At the r2SCAN+rVV10 level, Na₂PdV₂O₇ in C2/c, #15 shows a cell volume per atom of 12.7 Å³ per atom.